DFT results

## PdYAs (Pnma, #62)
HSE06 with spin-orbit coupling results
signed inversion gap at the HSE06 level (positive if normal, negative if inverted): -0.78 eV